Computed values

TiSi2 in Cmcm, C49 phase (a < c < b setting), uniaxial tensile stress along [100], all other stress components relaxed | r2SCAN (remark: past the first instability in r2SCAN) | distance between the Si-Si neighbours that the load stretches most (at 15% tensile strain): 2.654 Å | distance between the Si-Si neighbours that the load stretches most (at 17.5% tensile strain): 2.681 Å | distance between the Si-Si neighbours that the load stretches most (at 20% tensile strain): 2.708 Å | distance between the Si-Si neighbours that the load stretches most (at 22.5% tensile strain): 2.736 Å
VSi2 in P6222, C40 structure, uniaxial tension along [2-1-10], all other stress components relaxed | r2SCAN (remark: run without spin, though a magnetic state lies lower at the highest stress) | distance between the Si-Si neighbours that the load stretches most (at 0% tensile strain): 2.649 Å | distance between the Si-Si neighbours that the load stretches most (at 1% tensile strain): 2.671 Å | distance between the Si-Si neighbours that the load stretches most (at 2.5% tensile strain): 2.704 Å | distance between the Si-Si neighbours that the load stretches most (at 5% tensile strain): 2.764 Å | distance between the Si-Si neighbours that the load stretches most (at 7.5% tensile strain): 2.824 Å | distance between the Si-Si neighbours that the load stretches most (at 10% tensile strain): 2.889 Å